compound & space group & functional & net moment [μB/atom] \\
\hline
AcCrO3 & Pm-3m & r2SCAN+U & 0.00 \\
TiP-type HfP & - & r²SCAN & 0.00 \\
YMnAsO & I4mm & r2SCAN+rVV10 & 0.00 \\
Mn$_{2}$Ni$_{2}$CuGa & I4mm & r²SCAN & 1.51 \\